Computed values

* hydroxylated wurtzite ZnO(0001), with 5.6 bridging OH per nm², reaction O-GaCl2* + H2O → O-GaCl(OH)* + HCl (co-reactant's ligand exchange; following O-H* + GaCl3 → O-GaCl2* + HCl; the grafted Ga is bonded to one O and one OH of the surface), 1.08 nm² cell: r²SCAN+rVV10 (remark: this method missed its lab check on barriers; the barrier may be largely the molecule's release from another site; the path ends above the lowest product, and the step's own rise may be far lower; the polar slab has an unscreened field; the products lie above the transition state; the reference surface relaxed to a lower form; the saddle covers only part of the step) energetic span δE, max(Ej − Ei) with state j after state i, desorption included 2.97 eV
* gaseous W(CO)5(thf), name: pentacarbonyl(tetrahydrofuran)tungsten: ωB97M-V//ωB97X-D3(BJ) weight of W-centered 5d orbitals in the vertical-ionization hole orbital 60 %, weight of O-centered 2p orbitals in the vertical-ionization hole orbital 23 %, weight of C-centered 2p orbitals in the vertical-ionization hole orbital 14 %, r_rms of the orbital vacated on vertical ionisation 1.9 Å